Calculated properties

At the DFT (PBEsol) level, Sc_Zr in monoclinic zirconium tin sulfide ZrSnS4 in P21, #4 (1 in 4) shows a substitution energy of 0.63 eV.